DFT results

GeV4Se8 (101) surface (space group No. 119), top layer V, then 2 Se; r²SCAN; work function 4.20 eV